Compound & Space group & Case & Functional & Remark & Defect formation energy [eV] \\
\hline
LaScAgGa & F-43m & neutral Sc-on-La antisite, 32-atom cell, from the pure elements & rMS-RPBEl & doubtful: it includes the strain energy of another functional's geometry & -0.23 \\